When a (110)-oriented β-GaN surface (7.9 Å slab) is calculated with LDA, the E_surf is 2.2 J/m^2.

When tetragonal NaLuO2 in I4_1/amd is calculated with PBE, the lattice parameter a is 4.532 angstrom and the length of lattice vector c is 10.05 angstrom.

When a (001)-oriented triclinic La3SiI5 surface in P-1 (9.1 Å slab) is calculated with HSE06, the theoretical band gap is 1.0 eV.

When a (010)-oriented orthorhombic Hf3TiN2 surface in Amm2 (3.7 Å slab) is calculated with PBEsol, the E_surf is 2.5 J/m^2.

We ran WC on orthorhombic PdSeS in Pca2_1 (remark: doubtful) and found that its average DOS within approximately ±0.4 eV of the Fermi level is 0.186 states/eV per atom.

We ran HSE06@PBE on a sheet of Mo2S3Se in C2/m (2 layers) and found that its theoretical min. direct gap is 2.069 eV.

We ran PBE+D3(BJ) on orthorhombic NbMoSe4 in Pmmn and found that its volume per atom is 20 Å³ per atom.

When a (001)-oriented tetragonal ScZr2C3 surface in I4/mmm (6.9 Å slab) is calculated with rev-vdW-DF2 (remark: doubtful: it includes the strain energy of another functional's geometry), the E_surf is 1.9 J/m^2.

We ran PBEsol on Ta3W3C5 in Cm and found that its average DOS within approximately ±0.4 eV of the Fermi level is 0.392 states/eV per atom.

When a (001) slab of Ru2Al3 (t ≈ 7 Å, outermost Al atoms replaced with Co) is calculated with PBE, the magnetic moment per atom is 1.2 μB per atom.

When rhombohedral ScAlO3 in R3c is calculated with LDA, the theoretical maximum bandgap in the neighbourhood of the Fermi energy is 4.678 eV and the theoretical occupied-unoccupied gap is 4.678 eV.

When monoclinic ZrNb2CN2 in C2/m is calculated with r²SCAN, the volume per atom is 11 Å³ per atom.

When the (11-20) surface of Al2NP in R3m (6.9 Å film) is calculated with PBEsol+D3(BJ) (remark: doubtful: it includes the strain energy of another functional's geometry), the E_surf is 0.9 J/m^2.

When a freestanding sheet of monoclinic In3GaSe3S in Pm (1L) is calculated with PBE+D3(BJ), the formation energy per atom is -0.5 eV/atom.

When a (11-20)-oriented trigonal NbAlN2 surface in P-3m1 (4.3 Å slab) is calculated with PBEsol, the work function φ is 3.7 eV.

When tetragonal Co3Pt2Ni3 in P4mm is calculated with MACE-MPA-0 (machine-learned potential), the formation energy per atom is -0.1 eV/atom.

We ran LDA on a (010)-oriented orthorhombic InI surface in Cmcm (12.5 Å slab) and found that its IP is 4.8 eV.

We ran PBE+D3(BJ) on a freestanding sheet of monoclinic Hf3ZrSe8 in C2/m (1L) and found that its E_vac − E_CBM is 5.0 eV.

When a sulfur-for-chlorine substitution (SCl) in orthorhombic CaCl2 in Pnnm (dopant: S, 12.5%) is calculated with PBE, the total spin moment m_s of the cell is 1 μ_B and the highest spin moment of any atom is 0.856 μ_B.

When orthorhombic Mo2WO9 in Cmmm is calculated with SevenNet-l3i5 (machine-learned potential), the shear modulus (VRH average) is 93.80 GPa, the Hill Young's modulus E_H is 232.5 GPa and the highest zone-center phonon frequency of the computed cell is 953.1 1/cm.

When a (010)-oriented monoclinic Zr2NiZnAl2 surface in C2/m (5.7 Å slab) is calculated with PBEsol, the E_surf is 1.9 J/m^2.

We ran HSE06+D3(BJ) on the (11-20) surface of HgZnSeTe in P3m1 (6.5 Å film) and found that its E_vac − E_CBM is 3.9 eV.

When a (10-10)-oriented 4H-SiC surface (10.7 Å thick hydrogen-passivated film) is calculated with HSE06@PBE, the theoretical min. direct gap is 3.577 eV. Experimentally, bulk SiC (3C, F-43m) has a smallest direct gap of 6.0 eV (298 K).

We ran r²SCAN on V substituting for Zr in Ba2ZrTiO6 in Fm-3m (1 in 4) and found that its total spin moment m_s of the cell is 1 μ_B and its highest spin moment of any atom is 0.690 μ_B.

When a (001)-oriented rock-salt InTe surface (18.9 Å slab) is calculated with revPBE, the work function φ is 4.3 eV.

We ran PET-OMAD-S (machine-learned potential) on a (110)-oriented monoclinic Nb6C5 surface (13.5 Å slab) and found that its E_surf is 2.8 J/m^2.

We ran PET-OMAD-S+D3(BJ) (machine-learned potential) on a chlorine-for-selenium substitution (ClSe) (site 2 of 3) in trigonal Ga4TeSe3 in P3m1 (1 out of 12) and found that its substitution energy is 0.4 eV.

When a (11-20)-oriented trigonal CdMgTe2 surface in P3m1 (11.4 Å slab) is calculated with HSE06@PBE, the E_vac − E_CBM is 3.3 eV.

We ran PBEsol on a germanium-for-scandium substitution (GeSc) in rhombohedral ScAl3O6 in R3 (1 out of 4) and found that its total spin moment m_s of the cell is 1 μ_B and its highest spin moment of any atom is 0.326 μ_B.

We ran LDA on a sheet of GeBi2Te4 in R3m (1 layer) and found that its theoretical band gap is 0.2 eV. In the lab, bulk GeBi2Te4 (R-3m) shows a band gap of 0.18 eV.

We ran PBE on a (10-10) slab of MgIn5 (film thickness ca. 10 Å, Miller–Bravais indices {11-20} in the underlying hexagonal lattice) and found that its lattice parameter a is 5.401 angstrom, its b lattice parameter is 5.828 angstrom, its average nearest-neighbor distance ⟨d_NN⟩ is 3.230 angstrom and its separation of the outermost nuclei along the surface normal is 8.060 angstrom.

When a neutral silver vacancy (VAg) (site 2 of 2) in cubic Ag2Cu3Se4 in P-43m (calculated in a cell of 36 atoms) is calculated with PBEsol, the mean outward relaxation of the nearest neighbours around the defect is -0.289 angstrom and the maximum displacement of a host atom from its unrelaxed position is 0.289 angstrom.